First-principles data

IGZO (No. 10), Re_Ga center, Ga and Zn ordered in rows, charge +1, spin 3/2, about C1 symmetry, nucleus: Zn with 4 O at 1.95 to 1.98 Å, 3.52 Å from the atom with the most spin
functional: DD-PBE0 on HSE06 geometries
quadrupole coupling eQVzz/h of ⁶⁷Zn: -8.01 MHz
net spin on the atom (in its Voronoi cell): 0.013 electrons

B4 zinc oxide, Na_Zn-Na_Zn associate, charge -1, spin 1/2, about Cs symmetry, nucleus: Zn with 4 O at 1.94 to 1.98 Å, 1.98 Å from the atom with the most spin, mean of 2 alike
functional: DD-PBE0 on HSE06 geometries
quadrupole coupling eQVzz/h of ⁶⁷Zn: 16.7 MHz
net spin on the atom (in its Voronoi cell): 0.006 electrons